First-principles data

According to r2SCAN + SOC, n-type carriers in O3 Pb1 Zr1 [Cm] has a maximum S²σ/τ at 600 K for abs(S) ≥ 100 μV/K of 7.5 ×10¹⁰ W/(m K² s) and a maximum S²σ/τ at 900 K for abs(S) ≥ 100 μV/K of 15 ×10¹⁰ W/(m K² s).
At the r2SCAN+U level, O24 P6 Ta3 W1 [R3] shows an average self-force constant of Ta of 597 N/m, an average self-force constant of W of 433 N/m, an average self-force constant of P of 1012 N/m and an average self-force constant of O of 373 N/m.
According to r²SCAN, Ge2 La1 O7 Sc1 [C2] has an E<sub>hull</sub> of 10 meV per atom, an atomisation energy per atom of 6.02 eV atom⁻¹ and a density of 4.85 g/cc.
According to r2SCAN+rVV10, Br10 Pd1 Y6 [P-1] (300 K) has a percentage ratio of third-order to harmonic forces under classical thermal sampling of 20, a percentage of the inverse lifetime of heat-carrying phonons due to four-phonon collisions of 14 and an off-diagonal contribution to lattice thermal conductivity in percent of 15.
According to HSE06 + SOC, n-type carriers in cubic CsSnBr<sub>3</sub> [Pm-3m] has a Seebeck coefficient at room temperature and a carrier concentration of 1e+18 cm⁻³ of -199 μV/K, a Seebeck coefficient at room temperature and a carrier concentration of 1e+19 cm⁻³ of -93 μV/K and a Seebeck coefficient at room temperature and a carrier concentration of 1e+20 cm⁻³ of -50 μV/K.
According to HSE06 + SOC, holes in Li1 O7 P2 Sc1 [P2<sub>1</sub>] (remark: The holes are so heavy that they may hop rather than move in bands, which the calculation assumes) has a Seebeck coefficient at room temperature and a carrier concentration of 1e+18 cm⁻³ of 785 μV/K, a Seebeck coefficient at room temperature and a carrier concentration of 1e+19 cm⁻³ of 586 μV/K, a Seebeck coefficient at room temperature and a carrier concentration of 1e+20 cm⁻³ of 388 μV/K and a Seebeck coefficient at room temperature and a carrier concentration of 1e+21 cm⁻³ of 190 μV/K.
According to HSE06 + SOC, holes in Ca(HSeO<sub>3</sub>)<sub>2</sub>·H<sub>2</sub>O [P-1] (remark: The holes are so heavy that they may hop rather than move in bands, which the calculation assumes) has a Seebeck coefficient at room temperature and a carrier concentration of 1e+18 cm⁻³ of 738 μV/K, a Seebeck coefficient at room temperature and a carrier concentration of 1e+19 cm⁻³ of 540 μV/K, a Seebeck coefficient at room temperature and a carrier concentration of 1e+20 cm⁻³ of 341 μV/K and a Seebeck coefficient at room temperature and a carrier concentration of 1e+21 cm⁻³ of 138 μV/K.
According to r²SCAN, As4 Cd1 Ge2 Zn1 [I-4] (600 K) has an ω at 50% κ<sub>ph</sub> accumulation of 33 cm⁻¹ and an ω at 90% κ<sub>ph</sub> accumulation of 103 cm⁻¹.
At the HSE06 + SOC level, holes in Na2 O12 P4 Sr1 [P4/nbm] shows a Seebeck coefficient at room temperature and a carrier concentration of 1e+18 cm⁻³ of 580 μV/K, a Seebeck coefficient at room temperature and a carrier concentration of 1e+19 cm⁻³ of 383 μV/K, a Seebeck coefficient at room temperature and a carrier concentration of 1e+20 cm⁻³ of 194 μV/K and a Seebeck coefficient at room temperature and a carrier concentration of 1e+21 cm⁻³ of 48 μV/K.
According to HSE, Bi3InO6 [R-3] has an electronic part of the relative permittivity (ε<sub>el</sub>) of 4.96, an index of refraction (n) of 2.23, an optical anisotropy Δn of 0.084, a reflectance in the transparent region below the gap of 0.145 and an electronic polarisability of 22.5 Å³ per formula unit.
According to r²SCAN, Ni2 Sn1 Tm2 [P4/mbm] has an electron-phonon coupling strength of 0.39, a partial λ of the lowest three phonon branches relative to λ<sub>tot</sub> of 18 %, a T<sub>c</sub> (superconducting, no 4f moments) of 0.17 K, an anisotropic superconducting T<sub>c</sub> neglecting 4f magnetic moments of 0.28 K, a McMillan superconducting critical temperature in the absence of 4f moments of 0.19 K and a critical temperature T<sub>c</sub> from the Allen–Dynes formula with the 4f electrons treated as nonmagnetic of 0.19 K.
At the r2SCAN+rVV10 level, La1 Se2 [P2<sub>1</sub>/c] shows a root-mean-square displacement of La along one axis at 298 K of 0.087 angstrom and a root-mean-square displacement of Se along one axis at 298 K of 0.094 angstrom.
According to r2SCAN+U, sarcopside-type Co3(PO4)2 [P21/c] has an E<sub>hull</sub> of 5 meV per atom and a density of 4.18 g/cc. In experiments on Co3(PO4)2 (P21/c), the density is 3.8 g/cm³ (monoclinic).
At the r²SCAN level, O4 Se3 Sr4 [Pm] (remark: signs depend on the cell's orientation) shows an electronic EO coefficient r<sub>42</sub>^el of -1.45 pm/V, an electronic EO coefficient r<sub>11</sub>^el of -0.14 pm/V, an electronic EO coefficient r<sub>23</sub>^el of -1.36 pm/V, an electronic EO coefficient r<sub>13</sub>^el of 0.10 pm/V, an electronic EO coefficient r<sub>33</sub>^el of -0.72 pm/V and an electronic EO coefficient r<sub>51</sub>^el of 0.11 pm/V.
According to r²SCAN, In7Te [Fm-3m] (remark: has imaginary modes) has a wavenumber of the most imaginary phonon mode of -24 cm⁻¹ and a max. phonon frequency of 105 cm⁻¹.
At the r²SCAN level, AlTi<sub>3</sub>N<sub>2</sub> MAX phase shows a ħω_p of 2.7 eV, a ⟨v_F²⟩^(1/2) of 0.26 ×10⁶ m/s, an ω<sub>log</sub> of 38 meV, a λ-weighted rms phonon frequency √⟨ω²⟩ of 47 meV, a λ⟨(ħω)²⟩ of 1100 meV² and a λ-weighted median phonon energy of 34 meV.